Computed values

## Cu2BeGeSe4 (space group I-4)
HSE06+D3 results
calculated direct gap Eg^dir: 1.72 eV
calculated electronic band gap Eg with SOC included: 1.55 eV
density ρ: 5.58 g cm⁻³
energy above the lowest-energy combination of other phases: -13 meV/atom

## TiGeO4 (space group I41md)
DFT-HSE06 results
calculated direct gap Eg^dir: 3.17 eV
calculated electronic band gap Eg with SOC included: 3.17 eV